DFT results

According to HSE06 hybrid DFT, a slab cut parallel to the (001) plane of YScSb$_2$ (~8 Å thick ({110} of the parent cubic lattice), outermost Sb replaced by P) has an E$_{vac}$ − E$_{CBM}$ of 3.17 eV.
At the DFT (PBEsol) level, the (100) facet of Zn$_2$CdO$_3$ in Cmc2$_1$, #36 (film thickness 10.1 Å) shows an E$_{vac}$ − E$_{CBM}$ of 5.46 eV.
According to r2SCAN meta-GGA, the (100) facet of Pb$_4$SnTe$_5$ in Immm, #71 (film thickness 9.1 Å) has an E$_{vac}$ − E$_{CBM}$ of 3.73 eV.
According to DFT (PBEsol), the (001) facet of BaH$_4$O$_2$Br$_2$ in C2/c, #15 (film thickness 7.6 Å) has an E$_{vac}$ − E$_{CBM}$ of 2.05 eV.
According to DFT (PBEsol), the (100) facet of K$_2$TlBr$_3$ in Immm, #71 (film thickness 9.3 Å) has an E$_{vac}$ − E$_{CBM}$ of 1.65 eV.
At the vdW-DF3-opt1 level, a slab cut parallel to the (100) plane of CsAgBr$_2$ (≈10-Å-thick layer) shows an E$_{vac}$ − E$_{CBM}$ of 3.40 eV.
According to r2SCAN meta-GGA, the (100) facet of Mg$_2$Cd$_2$ZnS$_5$ in Imm2, #44 (film thickness 4.0 Å) has an E$_{vac}$ − E$_{CBM}$ of 3.34 eV.
At the HSE06 hybrid DFT level, the (0001) surface of NpCl3 in P63/m (8.4 Å film) shows an E$_{vac}$ − E$_{CBM}$ of 2.69 eV.
According to r2SCAN meta-GGA, the (110) facet of ordered ScAs$_{0.5}$Sb$_{0.5}$ in P4/mmm, #123 (film thickness 11.2 Å) has an E$_{vac}$ − E$_{CBM}$ of 4.39 eV.
According to HSE06 hybrid DFT, the (001) facet of barium metatitanate in C2/c, #15 (film thickness 5.9 Å) has an E$_{vac}$ − E$_{CBM}$ of 1.46 eV. In experiments on BaTiO3 (P4mm), the electron affinity is 3.82 eV.
At the vdW-DF-cx level, a slab cut parallel to the (10-10) plane of Li$_3$YAs$_2$ (thickness: approx. 11 Å, indexing: ordered cell) shows an E$_{vac}$ − E$_{CBM}$ of 3.53 eV.
At the r2SCAN meta-GGA level, the (110) facet of In$_2$PBi in I-42d, #122 (film thickness 6.7 Å) shows an E$_{vac}$ − E$_{CBM}$ of 4.30 eV.